PET-OMAD-S (machine-learned potential) predicts that Ga5Al3As8 (space group Amm2) has a volume of 22.8 Å³ per atom.
DFT (LDA) gives CrMn2Pt (space group Fm-3m) (remark: doubtful) a volume of 12.4 Å³ per atom.